First-principles data

DFT (PBEsol) predicts that RbKNaReO₄ (I-4, #82) (remark: doubtful) has a hole eff. mass (directional harmonic avg.) of 5.883 m_e.
r2SCAN+D3(BJ) predicts that ordered Hf₀.₅Zr₀.₅S₁.₇₅Se₀.₂₅ (Cm, #8) has a hole eff. mass (directional harmonic avg.) of 0.489 m_e.
HLE17 predicts that BiNbO₄ (Cmc2₁, #36) has a hole eff. mass (directional harmonic avg.) of 1.700 m_e.
hybrid DFT (HSE06) predicts that BaPtO₃ (P6₃mc, #186) has a hole eff. mass (directional harmonic avg.) of 2.486 m_e.
BLYP+D3 predicts that ordered Cd₀.₈Hg₀.₂S₀.₄Se₀.₆ (Cm, #8) has a hole eff. mass (directional harmonic avg.) of 0.141 m_e.
hybrid DFT (HSE06) gives La₂PbSnO₆ (R3, #146) a hole eff. mass (directional harmonic avg.) of 1.850 m_e.
DFT (r2SCAN) predicts that InGa₂Al₃Sb₂P₄ (P1, #1) has a hole eff. mass (directional harmonic avg.) of 0.321 m_e and an energy of mixing ΔE_mix (reference states: InGa₂Al₃Sb₆ and InGa₂Al₃P₆, both in space group R3) of 44.14 meV/atom.
rev-vdW-DF2 predicts that ordered W₀.₅Mo₀.₅S₂ (Pc, #7) has a hole eff. mass (directional harmonic avg.) of 0.722 m_e.
rVV10 predicts that a sheet of ordered Sn₀.₈Ge₀.₂S₀.₈Se₁.₂ (Cm, #8) (1 layer) has a hole eff. mass (directional harmonic avg.) of 0.338 m_e.
DFT (r2SCAN) predicts that Fr₃HBr₂ (P-3m1, #164) (remark: doubtful) has a hole eff. mass (directional harmonic avg.) of 7.169 m_e.
r2SCAN+rVV10 gives BaPbTiSnO6 (Pmmm) a hole eff. mass (directional harmonic avg.) of 0.642 m_e.
DFT (r2SCAN) gives CsRbNa2Cd2O4 (C2) a hole eff. mass (directional harmonic avg.) of 1.496 m_e.
r2SCAN+D3(BJ) gives In2SeS (Pmn21) a hole eff. mass (directional harmonic avg.) of 0.294 m_e.
rVV10 gives SnZrO₃ (R-3, #148) a hole eff. mass (directional harmonic avg.) of 0.638 m_e, a Voigt–Reuss–Hill shear modulus of 23.15 GPa, an isotropic Young's modulus in the Voigt–Reuss–Hill (VRH) scheme of 58.47 GPa, a c11 of 154.6 GPa and a c12 of 54.78 GPa.
DFT (PBEsol) gives AlGa3Si2O10 (Cm) (remark: doubtful: two programs disagree under PBEsol) a hole eff. mass (directional harmonic avg.) of 1.878 m_e.
DFT (r2SCAN) gives ordered BeMg₂Te₀.₅SeS₁.₅ (Cm, #8) a hole eff. mass (directional harmonic avg.) of 0.545 m_e and an energy of mixing ΔE_mix (reference states: BeMg₂Te₂Se and BeMg₂SeS₂, both in space group Cm) of 58.37 meV/atom.
MS2 gives Sc₂InN₃ (I4/mmm, #139) a hole eff. mass (directional harmonic avg.) of 0.471 m_e.
DFT (r2SCAN) gives SrZrSbAsO₈ (Cm, #8) (remark: doubtful) a hole eff. mass (directional harmonic avg.) of 4.304 m_e.
DFT (r2SCAN) gives LuSbO₄ (P4/nbm, #125) a hole eff. mass (directional harmonic avg.) of 2.646 m_e.
DFT (r2SCAN) predicts that TiSnS₄ (Imma, #74) (remark: doubtful) has a hole eff. mass (directional harmonic avg.) of 0.310 m_e.
MVS predicts that a sheet of LiH2N (C2/c) (1 layer) has a hole eff. mass (directional harmonic avg.) of 1.155 m_e.
WC predicts that ordered Cs₀.₇₅Rb₀.₂₅ScS₂ (R3m, #160) (remark: doubtful) has a hole eff. mass (directional harmonic avg.) of 0.562 m_e.
DFT (r2SCAN) predicts that Zn₂SnSeS₃ (Cm, #8) has a hole eff. mass (directional harmonic avg.) of 0.447 m_e, a median of the energy distribution of optical transitions of 5.951 eV and an energy of mixing ΔE_mix (reference states: Zn₂SnSe₄ and Zn₂SnS₄, both in space group P-42m) of 3.430 meV/atom.
mBEEF gives Ca₃PBr₃ (Pm-3m, #221) a hole eff. mass (directional harmonic avg.) of 0.546 m_e.
DFT (PBEsol) gives Fe4As3PSe4 (P1) a hole eff. mass (directional harmonic avg.) of 1.437 m_e and an energy of mixing ΔE_mix (reference states: FePSe and FeAsSe, both in space group P21/c) of 8.052 meV/atom.
HSE06+D3(BJ) predicts that HfSn4S9Se (Cm) (remark: doubtful) has a hole eff. mass (directional harmonic avg.) of 0.483 m_e.
optPBE-vdW gives YLu₃W₄N₁₂ (C2, #5) a hole eff. mass (directional harmonic avg.) of 0.914 m_e.
hybrid DFT (HSE06) predicts that ZnIn₂Se₃S (Cm, #8) has a hole eff. mass (directional harmonic avg.) of 0.388 m_e and an energy of mixing ΔE_mix (reference states: ZnIn₂Se₄ and ZnIn₂S₄, both in space group P-42m) of 2.830 meV/atom.
rev-vdW-DF2 gives AgAuB₂O₄ (C2, #5) a hole eff. mass (directional harmonic avg.) of 1.781 m_e and a highest phonon frequency at q = 0 for the cell used in the calculation of 1244 1/cm.
DFT-LDA gives Sc2O2ClBr (Pmm2) (remark: doubtful) a hole eff. mass (directional harmonic avg.) of 1.681 m_e.
DFT (r2SCAN) predicts that Mg5STe2Se2 (Cm) has a hole eff. mass (directional harmonic avg.) of 0.644 m_e and an energy of mixing ΔE_mix (reference states: Mg₅SSe₄ and Mg₅STe₄, both in space group Imm2) of 10.82 meV/atom.
TASK gives SbTeCl (P3m1, #156) a hole eff. mass (directional harmonic avg.) of 0.885 m_e.